First-principles data

Calculations on O-vacancy defect near the interface of an amorphous HfO2 film on amorphous In2O3 (6.5 angstroms inside the In2O3 (amorphous) from interface 1) with HISS (remark: one site in one model; shallow levels aren't counted; a lower structure may be missing) yield a most stable charge state over the full EF range of the a-In2O3 bandgap of 2 e.